Simulation summary

HfZrNb4Al8 in P4/mmm
functional: DFT-LDA
remark: doubtful: it includes the strain energy of another functional's geometry
mixing enthalpy with respect to I4/mmm ZrNb2Al4 and I4/mmm HfNb2Al4: -0.032 meV atom⁻¹